Simulation summary

compound, symmetry, case, functional, remark, ΔHf [eV/atom]
tetragonal ZnPtTi4, No. 123, -, r²SCAN, -, -0.48
tetragonal ZnHg2CdS4, No. 121, -, SevenNet-0 (machine-learned potential), -, -0.41
trigonal CuNaBrI, No. 156, -, AM05, -, -0.84
monoclinic In4Au4Te7Se, No. 8, -, LAK, doubtful: it includes the strain energy of another functional's geometry, -0.43
orthorhombic Zn2PdCu3Ca, No. 42, -, PBEsol, -, -0.25
orthorhombic ZnMgSrBaN, No. 47, -, r²SCAN, -, -0.34
Ba4PbAt4, C2/m, -, r²SCAN, -, -1.68
Y5AuSe4, I4/m, -, SevenNet-l3i5 (machine-learned potential), -, -1.54
Sn3GeS4Se4, Pm, -, optB88-vdW, doubtful: it includes the strain energy of another functional's geometry, -0.29
orthorhombic NiFeB, No. 62, -, PET-OMat-S (machine-learned potential), -, -0.24
monoclinic MnAsSe, No. 14, -, PET-OMat-S (machine-learned potential), -, -0.31
orthorhombic GaCuZrSe3, No. 63, -, PET-OMAD-S (machine-learned potential), -, -0.79
trigonal MoNb2ZrN4, No. 156, -, HSE06, doubtful: it includes the strain energy of another functional's geometry, -1.06
Hf2NbGe2, P4/mbm, -, PBEsol, -, -0.75
monoclinic Sn2ZrHf2S10, No. 8, "sheet, 1 layer", HSE06+D3(BJ), doubtful: it includes the strain energy of another functional's geometry, -1.20
orthorhombic Tl3Ti2Ta3, No. 38, -, optB88-vdW, doubtful: it includes the strain energy of another functional's geometry, 0.41